DFT results

When rhodium monosilicide (space group P213) (B20 structure, relaxed tension in the [110] direction) is calculated with r2SCAN meta-GGA, the d(Rh–Rh) (most elongated Rh–Rh bond, tensile strain ε = 0%) is 2.891 Å, the d(Rh–Rh) (most elongated Rh–Rh bond, tensile strain ε = 1%) is 2.914 Å, the d(Rh–Rh) (most elongated Rh–Rh bond, tensile strain ε = 2.5%) is 2.951 Å, the d(Rh–Rh) (most elongated Rh–Rh bond, tensile strain ε = 5%) is 3.017 Å, the d(Rh–Rh) (most elongated Rh–Rh bond, tensile strain ε = 7.5%) is 3.088 Å and the d(Rh–Rh) (most elongated Rh–Rh bond, tensile strain ε = 10%) is 3.166 Å.
When Rh2Si (space group Pnma) (structure type Co2Si, b < a < c, shear plane (010), shear direction [001], all other σ_ij = 0) is calculated with r2SCAN meta-GGA, the Rh–Rh distance for the most elongated Rh–Rh neighbor pair under 0% shear strain is 2.801 Å, the Rh–Rh distance for the most elongated Rh–Rh neighbor pair under 1.4% shear strain is 2.818 Å, the Rh–Rh distance for the most elongated Rh–Rh neighbor pair under 3.5% shear strain is 2.849 Å, the Rh–Rh distance for the most elongated Rh–Rh neighbor pair under 7% shear strain is 2.907 Å, the Rh–Rh distance for the most elongated Rh–Rh neighbor pair under 10.5% shear strain is 2.975 Å and the Rh–Rh distance for the most elongated Rh–Rh neighbor pair under 12.2% shear strain is 3.018 Å.